{"formula": "NaCl-type indium phosphide", "case": "neutral In antisite on the P site (In_P), 32-atom simulation cell", "xc": "LDA (VWN)", "N(E) within ~0.4 eV of EF [states/eV per atom]": 0.394}